Computed values

compound	case	theory	remark	result
dissociation of adsorbed C₂H₆ into adsorbed C₂H₅ and H on Mo(321)	-	RPBE//rev-vdW-DF2	not checked against measurements	reaction energy with each species adsorbed separately -0.73 eV
clean Ru(0001) surface	reaction HfCp2Cl2 → Hf(C5H5)2Cl* + Cl* (HfCp2Cl2 = dichlorobis(cyclopentadienyl)hafnium) at a full inhibitor layer of butanethiol (bound by BuSH → C4H9S* + ½ H2; 5.7 per nm²), less one molecule per cell,, simulation cell cross-section 1.57 nm²	optB88-vdW//r2SCAN+rVV10	not checked against measurements; a product has no bond to the surface, and might desorb	energy change of reaction from isolated reactants to adsorbed products 0.32 eV